Crystal, Symmetry, System, Theory, Remark, Result
CF2CO adsorbed on the Ru(0001) surface, -, -, detailed balance with unit sticking on r²SCAN+rVV10//rev-vdW-DF2, the same calculation in rev-vdW-DF2 missed its lab check on binding energies, log10 k_des(200 °C) in s⁻¹ -21.1; log10 k_des(300 °C) in s⁻¹ -14.2; log10 k_des(400 °C) in s⁻¹ -9.4
sinoite (disilicon dinitride oxide), -, "substitutional Ti on the Si site (TiSi), in its lowest form at each charge", r²SCAN, the supercell may bias an open shell's anisotropy; not checked against measurements, "linear strain dependence of the formation energy under in-plane biaxial tension on (001), defect charge -1, Fermi level pinned at the valence band edge -221 meV/%; slope of defect formation energy vs. tensile strain, uniaxial stress along [100], charge -1, Fermi level at the valence band edge -127 meV/%"
amorphous InGaZnO4 (a-InGaZnO4), -, "In atom (neighbours O at 2.04, 2.04, 2.14, 2.15 and 2.31 Å; nearest metal Ga at 2.84 Å; 2.7 Å from the defect) at interstitial H (charge +1; as a hydroxyl; nearest metals Ga at 2.4 Å, Ga at 2.6 Å, In at 2.7 Å, In at 2.8 Å and In at 2.8 Å)", r²SCAN ΔSCF, "not checked against measurements; a learned potential made the glass; without the cell's charged background, about 0.2 eV higher per unit of positive charge", XPS chemical shift ΔEb of the In 3d level relative to its mean in the defect-free film 0.62 eV
tungsten disilicide, I4/mmm, "substitutional Al on the Si site (AlSi), rich limits set by the pure elements or spontaneous vacancies, ignoring other compounds", RPBE on r²SCAN geometries, not checked against measurements; may not be converged with the cell's size, "Al impurity formation energy in the W-rich limit, referenced to bulk Al -0.52 eV; Al impurity formation energy in the Si-rich limit, referenced to bulk Al -0.07 eV"
(101) surface of α-cristobalite SiO2 with a single-silanol density of 4.9 nm⁻², -, "N atom (in C4H13N2Si; bonded to 2 C and Si; accepting an H bond from O) of the adsorbed product of the step O-H* + SiH(NMe2)3 → O-SiH(NMe2)2* + HNMe2, coverage 0.61 per nm²", r²SCAN on r²SCAN+rVV10 geometries, the product may have lower forms, Bader atomic charge q(N) in the electronic ground state -1.51 e; atoms-in-molecules (AIM) charge on N with the core vacancy present and its charge counted -1.32 e; Bader electrons gained by the adsorbate upon core-hole creation (overestimates the charge transfer) 0.13
"atomic O adsorbed on bare CoSi2(111), ending in a Si-Co-Si trilayer", -, coverage 0.91 per nm², RPBE, not checked against measurements; a bond of the surface opens, E_ads (negative for stable adsorption) -5.23 eV; ΔE_ads relative to ½ O2(g) -2.33 eV
layered hexagonal (held flat) AlN with Gd on 16.7% of the cation sites, -, "clamped to the wurtzite phase's (0001) plane at -2% biaxial strain, one quasi-random Al40Gd8N48 cell", DFT-LDA, not checked against measurements, energy relative to the wurtzite film 536.0 meV per formula unit
*MoO(CH3)Cl → *Mo(CH3)Cl + *O over Mo(110), -, -, optB88-vdW//rev-vdW-DF2, the same calculation in rev-vdW-DF2 missed its lab check, transition-state energy relative to the adsorbed reactant 0.23 eV
reactant complex of the gas-phase protolysis Pt(CH3)2(cod) + HCOOH → Pt(HCOO)(CH3)(cod) + CH4, -, "singlet; cod: 1,5-cyclooctadiene", ωB97X-D3(BJ), -, H-C bond distance (bond that forms during the reaction) 2.60 Å; H-C Mayer bond order (bond formed by the reaction) 0.00
clean copper (111) surface, -, "reaction Hf(NMe2)4 → C8H23HfN4* + H* (by C-H scission; Hf(NMe2)4 = tetrakis(dimethylamido)hafnium) at a full inhibitor layer of CF3COOH (bound by CF3COOH → C2O2F3* + ½ H2; 6.1 per nm²), 1.48 nm² cell", rev-vdW-DF2//r²SCAN+rVV10, "not checked against measurements; a product has no bond to the surface, and might desorb; a surface atom is drawn up, over an unknown barrier; the inhibitors move aside, over an unknown barrier", reaction energy from the separated reactants to the adsorbed products 0.13 eV
"fluorinated α-Al2O3(0001), with 15.3 bridging F per nm²", -, "recoil ejection of O from the surface, kick along the outward normal to the O atom, which has 4 O-Al bonds to the surface and lies 2.07 Å below the highest atom, 1.37 nm² cell at 0 K, one trajectory after a recoil of 23.24 eV", r²SCAN molecular dynamics, -, restoring force on the oxygen atom at t = 3.28 fs 10.24 eV/Å; restoring force on the oxygen atom at t = 6.98 fs 15.91 eV/Å; restoring force on the oxygen atom at t = 11.73 fs 12.56 eV/Å; restoring force on the oxygen atom at t = 19.69 fs 2.66 eV/Å; restoring force on the oxygen atom at t = 29.88 fs 1.47 eV/Å; restoring force on the oxygen atom at t = 43.42 fs 0.39 eV/Å
an isolated pair of neutral Ni and Lu atoms, -, "lowest electronic state found, relative to the separate atoms", scalar-relativistic PBE0, not checked against measurements, pair potential V(r) at r = 0.7 Å 686.2 eV; pair potential V(r) at r = 0.8 Å 378.9 eV; pair potential V(r) at r = 0.9 Å 216.7 eV; pair potential V(r) at r = 1 Å 127.5 eV; pair potential V(r) at r = 1.1 Å 75.83 eV; pair potential V(r) at r = 1.2 Å 44.79 eV
tetragonal P42/nmc ZrO2 with Al substituting 6.25% of the cation sites and charge-compensating vacancies on 1.56% of the O sites, -, "clamped to the polar phase's (001) plane at -1% biaxial strain, in its own lowest orientation, one quasi-random Zr30Al2O63 cell", HSE06 on r²SCAN+rVV10 geometries, not checked against measurements, computed bandgap energy (counting any defect levels) 5.44 eV
gas-phase ligand-exchange reaction HfCl4 + BH3 → HfHCl3 + BH2Cl, -, -, collision-limit rate theory on PBE0-D3(BJ)//ωB97X-D3(BJ), "not checked against measurements; no saddle was found, and the real rate may be far lower", decadic logarithm of an upper limit on the reaction rate constant in cm³ per molecule per second at 100 °C in the high-pressure limit -21.5; decadic logarithm of an upper limit on the reaction rate constant in cm³ per molecule per second at 200 °C in the high-pressure limit -18.6; decadic logarithm of an upper limit on the reaction rate constant in cm³ per molecule per second at 300 °C in the high-pressure limit -16.7; decadic logarithm of an upper limit on the reaction rate constant in cm³ per molecule per second at 400 °C in the high-pressure limit -15.3
amorphous In-Ga-Zn oxide (In:Ga:Zn = 2:1:1), -, "O atom (bonded to 3 In; 3.97 Å from the defect) at interstitial H (charge -1; as a hydroxyl; nearest metals In at 2.5 Å, Zn at 2.5 Å, In at 2.6 Å, In at 2.6 Å and Zn at 2.7 Å)", LAK on r²SCAN geometries, "such values missed their lab check; a learned potential made the glass; metals trap two of the electrons, and in HSE06 such forms are almost never as stable as charge +1; the sign means little, as η is near 1", ¹⁷O quadrupolar coupling constant C_Q 3.59 MHz
HfZrO4, Pc, "W on Hf's site, net spin 2 μB at charge -2 and 1 μB at charge -3", DD-r²SCAN, one charge is never the lowest (negative U); such values missed their lab check, vertical photoionization energy for electron emission from charge state -3 2.16 eV
the gas-phase ion-pair formation e⁻ + SnMe3(SMe) → SnMe2(SMe)⁺ + CH3⁻ + e⁻, -, -, B2GP-PLYP-D3(BJ)//ωB97X-D3(BJ), not checked against measurements, thermodynamic threshold (T = 0 K) 9.15 eV
a free-standing (110) film of 7 cation layers cut from cubic (Fm-3m) HfO2, -, "bare, held to its symmetry", r²SCAN+rVV10, not checked against measurements; keeps its phase only while its symmetry is held; the k-mesh can miss a band edge, ionization energy averaged over both surfaces 5.05 eV; mean electron affinity of the two faces 1.52 eV; computed bandgap energy (counting any surface states) 3.53 eV
amorphous Ga2O3 (a-Ga2O3), -, "Ga atom (bonded to 6 O; to 5 O without the defect; 3.75 Å from the defect) at an O vacancy holding one H (charge -1; as H on metal; the missing O was bonded to 3 Ga; nearest metals Ga at 1.7 Å, Ga at 1.9 Å, Ga at 2.2 Å, Ga at 2.7 Å and Ga at 3.2 Å)", r²SCAN, "not checked against measurements; a learned potential made the glass; metals trap two of the electrons, and in HSE06 such forms are almost never as stable as charge +1; without the cell's charged background, about 0.2 eV higher per unit of positive charge; with the core hole its sign may differ", "initial-state contribution to the Ga 1s binding energy shift from the average over Ga atoms in the defect-free film -0.03 eV; Ga 1s binding energy shift in the initial-state approximation, relative to the same atom without the defect 0.09 eV"
gas-phase ion-pair formation e⁻ + AlH2(iBu) → AlH2⁻ + iBu⁺ (rearranged) + e⁻, -, -, PBE0-D3(BJ)//ωB97X-D3(BJ), not checked against measurements, thermodynamic threshold (T = 0 K) 8.59 eV
amorphous In-Zn-O with In:Zn = 5:1, -, "In atom (with a share of the trapped electrons; neighbours O at 2.04, 2.06, 2.08 and 2.13 Å; nearest metal In at 3.02 Å; 2.73 Å from the defect) at an O vacancy (charge 0; the missing O was bonded to 3 In and 1 Zn; nearest metals In at 1.8 Å, Zn at 2.4 Å, In at 2.6 Å, In at 2.7 Å and In at 3.0 Å)", r²SCAN, a learned potential made the glass; it may ionize in a larger cell, Δns in the atomic sphere relative to the same atom without the defect 0.05
monoclinic zirconia, -, "H–Si complex (H_i–Si_Zr), charge -1, C1 symmetry, local vibrational mode: the 3rd highest of 6", r²SCAN, "its lab check passed, but had no case like this", harmonic frequency shift on replacing the defect's hydrogen with deuterium -12.7 cm-1; harmonic H/D frequency ratio with the defect's H replaced by D 1.014; isotopic shift Δν in the harmonic approximation (³⁰Si relative to ²⁸Si at the Si atom of the defect) -2.9 cm-1; Δω_harm (¹⁶O → ¹⁸O at an O site 1.64 Å from the defect Si) -20.6 cm-1
gaseous SnClBr3⁺, -, "doublet, cation of: tribromochlorotin", ωB97X-D3(BJ), -, distance between Sn and Cl 2.235 Å; minimum center–ligand bond length r(Sn–Br) 2.367 Å; longest Sn–Br distance from the central atom to a ligand 2.495 Å; min ∠Br-Sn-Br 72 degrees; largest bromine–tin–bromine bond angle 115 degrees; narrowest Br–Sn–Cl angle 112 degrees
"breaking of the Ge-Si bond in a cluster model of SiGe, Ge(OH)2F-SiH3, on reaction with F⁻ in the aqueous phase", -, "3 further explicit waters, etchant at 1 mol/L, an alternative to the lowest path found, associative path", PBE0-D3(BJ)/SMD//B3LYP-D4, this method missed its lab check; ωB97M-V's barriers for Ge and SiGe are far above those from measured etch rates, activation free energy at 25 °C (largest rise from the reactants or any earlier minimum) 163.4 kJ/mol